DFT results

At the r2SCAN level, TaW<sub>2</sub>N<sub>5</sub> (tantalum tungsten nitride) in Cmcm shows a mass density of 10.42 g/cm³, an energy relative to the most stable decomposition products of 136 meV per atom, a crystal binding energy relative to isolated atoms of 6.62 eV per atom and a N(E<sub>F</sub>) of 0.35 per eV per atom.
According to r2SCAN, MgBeH4 in Pnma has a mass density of 1.14 g/cm³, an energy relative to the most stable decomposition products of 13 meV per atom and a crystal binding energy relative to isolated atoms of 2.64 eV per atom.
At the r2SCAN level, NaSnN (sodium tin nitride) in P6<sub>3</sub>mc shows a mass density of 4.95 g/cm³, an energy relative to the most stable decomposition products of 5 meV per atom and a crystal binding energy relative to isolated atoms of 3.22 eV per atom.
At the r²SCAN+rVV10 level, Ti<sub>4</sub>CN<sub>2</sub> in R-3m (ISPIN = 1) shows a mass density of 5.08 g/cm³, a crystal binding energy relative to isolated atoms of 6.82 eV per atom and a N(E<sub>F</sub>) of 0.364 per eV per atom.
According to r²SCAN+rVV10, Ge2TeS6 in P1 has a mass density of 3.20 g/cm³, an energy relative to the most stable decomposition products of 38 meV per atom and a crystal binding energy relative to isolated atoms of 3.46 eV per atom.
At the r²SCAN+rVV10 level, Sc2Te2Se in P3112 shows a mass density of 5.10 g/cm³, an energy relative to the most stable decomposition products of 18 meV per atom and a crystal binding energy relative to isolated atoms of 4.83 eV per atom.
According to r2SCAN, ScIn2N3 in I4/mmm has a mass density of 7.17 g/cm³, an energy relative to the most stable decomposition products of 152 meV per atom and a crystal binding energy relative to isolated atoms of 4.51 eV per atom.
According to r2SCAN, Sb<sub>2</sub>Si<sub>3</sub>S<sub>6</sub> in P-1 has a mass density of 2.66 g/cm³, an energy relative to the most stable decomposition products of 17 meV per atom and a crystal binding energy relative to isolated atoms of 3.95 eV per atom.
According to r2SCAN, ZrB<sub>3</sub> (zirconium boride) in P6<sub>3</sub>/mmc has a mass density of 4.63 g/cm³, an energy relative to the most stable decomposition products of 401 meV per atom, a crystal binding energy relative to isolated atoms of 6.46 eV per atom and a N(E<sub>F</sub>) of 0.36 per eV per atom.
At the r²SCAN+rVV10 level, In<sub>2</sub>S<sub>3</sub> (indium sulfide) in P6<sub>1</sub> shows a mass density of 4.21 g/cm³ and a crystal binding energy relative to isolated atoms of 3.64 eV per atom. As measured, In2S3 (I41/amd) has a cohesive energy of 3.45 eV per atom (heats of formation). As measured, In2S3 (β, I41/amd) has a density of 4.613 g/cm³ (single crystal).
At the r²SCAN+rVV10 level, In33As28S7 in R3 shows a mass density of 5.30 g/cm³, an energy relative to the most stable decomposition products of 22 meV per atom, a crystal binding energy relative to isolated atoms of 3.27 eV per atom and a N(E<sub>F</sub>) of 0.08 per eV per atom.
According to r2SCAN, Cu<sub>2</sub>NbO<sub>3</sub> (copper niobium oxide) in P-1 has a mass density of 5.52 g/cm³, an energy relative to the most stable decomposition products of 110 meV per atom, a crystal binding energy relative to isolated atoms of 5.49 eV per atom and a N(E<sub>F</sub>) of 0.08 per eV per atom.
According to r2SCAN, Mn3Co6Ge2P in Immm has a mass density of 8.53 g/cm³, an energy relative to the most stable decomposition products of 32 meV per atom, a crystal binding energy relative to isolated atoms of 4.41 eV per atom and a N(E<sub>F</sub>) of 0.25 per eV per atom.
At the r2SCAN level, BaCoGaN<sub>2</sub> (barium cobalt gallium nitride) in P-1 shows a mass density of 5.59 g/cm³, an energy relative to the most stable decomposition products of 273 meV per atom, a crystal binding energy relative to isolated atoms of 4.16 eV per atom and a N(E<sub>F</sub>) of 0.20 per eV per atom.
At the r²SCAN+U level, MgNiMnO<sub>4</sub> (magnesium nickel manganese oxide) in Cmmm shows a mass density of 4.67 g/cm³ and an energy relative to the most stable decomposition products of 16 meV per atom.
At the r2SCAN level, Mn3Co2Al3 in P4/mmm shows a mass density of 6.06 g/cm³, a crystal binding energy relative to isolated atoms of 4.08 eV per atom and a N(E<sub>F</sub>) of 0.334 per eV per atom.
At the r²SCAN+U level, RhV<sub>2</sub>O<sub>5</sub> (rhodium vanadium oxide) in C2/c shows a mass density of 5.71 g/cm³ and a N(E<sub>F</sub>) of 0.126 per eV per atom.
At the r2SCAN level, ScSb<sub>3</sub>S<sub>6</sub> in Cmc2<sub>1</sub> shows a mass density of 4.04 g/cm³, an energy relative to the most stable decomposition products of 7 meV per atom and a crystal binding energy relative to isolated atoms of 3.71 eV per atom.
According to r²SCAN+rVV10, KYSn<sub>4</sub>S<sub>10</sub> (potassium yttrium tin sulfide) in C2/m has a mass density of 3.71 g/cm³, an energy relative to the most stable decomposition products of 35 meV per atom and a crystal binding energy relative to isolated atoms of 4.03 eV per atom.
According to r²SCAN+rVV10, B2H2F8 in C2/m has a mass density of 2.10 g/cm³ and a crystal binding energy relative to isolated atoms of 4.51 eV per atom.
At the r2SCAN level, V<sub>7</sub>MnGa<sub>4</sub>N<sub>4</sub> (vanadium manganese gallium nitride) in P6<sub>3</sub>mc shows a mass density of 6.63 g/cm³, a crystal binding energy relative to isolated atoms of 4.97 eV per atom and a N(E<sub>F</sub>) of 0.488 per eV per atom.
At the r2SCAN level, Cu3ZnO4 in P-1 shows a mass density of 6.57 g/cm³, an energy relative to the most stable decomposition products of 75 meV per atom and a crystal binding energy relative to isolated atoms of 3.98 eV per atom.
At the r2SCAN level, CuGa3O5 in P21 shows a mass density of 6.01 g/cm³, an energy relative to the most stable decomposition products of 45 meV per atom and a crystal binding energy relative to isolated atoms of 4.74 eV per atom.
At the r2SCAN level, CrRhSn2 in P-3m1 shows a mass density of 8.42 g/cm³, an energy relative to the most stable decomposition products of 41 meV per atom, a crystal binding energy relative to isolated atoms of 4.13 eV per atom and a N(E<sub>F</sub>) of 0.34 per eV per atom.
At the r²SCAN+U level, Co3AuO6 in C2/m shows a mass density of 6.32 g/cm³ and an energy relative to the most stable decomposition products of 168 meV per atom.
According to r2SCAN, RbLi(NO3)2 in P21, no. 4 has a mass density of 2.49 g/cm³, an energy relative to the most stable decomposition products of 20 meV per atom and a crystal binding energy relative to isolated atoms of 3.92 eV per atom.
According to r2SCAN, K3MnGa2O6(OH)4 in C2 has a mass density of 2.85 g/cm³, an energy relative to the most stable decomposition products of 49 meV per atom and a crystal binding energy relative to isolated atoms of 4.05 eV per atom.
According to r2SCAN, Sr<sub>2</sub>ZrSe<sub>4</sub> (strontium zirconium selenide) in P2<sub>1</sub>/c has a mass density of 4.95 g/cm³, an energy relative to the most stable decomposition products of 51 meV per atom and a crystal binding energy relative to isolated atoms of 4.75 eV per atom.
According to r2SCAN, CoPSe in Pmn21 has a mass density of 6.29 g/cm³, an energy relative to the most stable decomposition products of 23 meV per atom, a crystal binding energy relative to isolated atoms of 4.00 eV per atom and a N(E<sub>F</sub>) of 0.02 per eV per atom. As measured, CoPSe (pyrite-type derivative, Pa-3) has a density of 6.29 g/cm³ (298 K, high-pressure modification, X-ray density).
According to r²SCAN+U+rVV10, MnF<sub>3</sub> (manganese fluoride) in P2<sub>1</sub>2<sub>1</sub>2<sub>1</sub> has a mass density of 3.89 g/cm³ and an energy relative to the most stable decomposition products of 75 meV per atom. Experimentally, MnF3 (triclinic, distorted rhombohedral, P-1) has a density of 3.66 g/cm³ (powder, X-ray diffraction).
According to r2SCAN, Zr<sub>3</sub>N (zirconium nitride) in Im-3 has a mass density of 6.34 g/cm³, an energy relative to the most stable decomposition products of 225 meV per atom, a crystal binding energy relative to isolated atoms of 6.28 eV per atom and a N(E<sub>F</sub>) of 0.74 per eV per atom.
At the r2SCAN level, Ti3Mn in Pm-3n shows a mass density of 5.03 g/cm³, a crystal binding energy relative to isolated atoms of 4.32 eV per atom and a N(E<sub>F</sub>) of 1.348 per eV per atom.